Calculated properties

## ordered Sn0.5Ge0.5Se0.75Te0.25 in Pm, I(Se) defect (site 4 of 6), 1 in every 12 substituted
DFT-LDA results
remark: doubtful: it includes the strain energy of another functional's geometry
substitution energy: 0.12 eV

## PdAl2 in Fm-3m, Li(Al) defect, 1 in every 32 substituted
PET-OMat-S (machine-learned potential) results
substitution energy: 0.53 eV

## A15 V3Co, Fe(V) defect, 1 in every 24 substituted
r2SCAN meta-GGA results
substitution energy: 0.94 eV

## chalcopyrite ZnGeAs2, Se(Ge) defect, 1 in every 8 substituted
SevenNet-l3i5 (machine-learned potential) results
substitution energy: 1.23 eV